Within HSE06, a substitutional Lu impurity at the Hf site (LuHf) in polar orthorhombic HfO2 [Pca21] (charge 0, spin 1/2, about C1 symmetry, nucleus: Lu with 7 O at 2.13 to 2.43 Å, part of the defect, 4.66 Å from the atom with the most spin) (remark: a lower, rearranged state exists; the defect's images may have set the spin's place; the electron may be partly the host's own) is found to have a spin density integrated over the atom's Voronoi cell of 0.005 electrons, a p contribution to the site's PAW-sphere spin magnetisation of 0.002 electrons, a d contribution to the site's PAW-sphere spin magnetisation of 0.001 electrons and a Nf↑ − Nf↓ in the atom's PAW sphere of 0.005 electrons.